With SevenNet-0+D3(BJ) (machine-learned potential), we obtain for BaMgB2O5 (No. 5) (biaxial ε_∥ = -0.5%, (100) plane) a lowest zone-center optical phonon frequency (negative if imaginary) of 109.5 cm^-1.
Calculations on WGe2 (No. 139) (biaxial ε_∥ = -1%, (001) plane) with SevenNet-l3i5 (machine-learned potential) yield an atomic volume of 15.2 Å^3/atom.